Computed values

Task: estimate the detailed balance with unit sticking on rev-vdW-DF2 result for SiI3OC(CH3)(CHC(CH3)(O)) adsorbed on Co/Si-terminated CoSi2(110) (remark: this method missed its lab check on binding energies; a lower, chelated state may have been missed).
Answer: log10 of the desorption rate constant in s⁻¹ (200 °C) -2.1, log10 of the desorption rate constant in s⁻¹ (300 °C) 1.8 and log10 of the desorption rate constant in s⁻¹ (400 °C) 4.6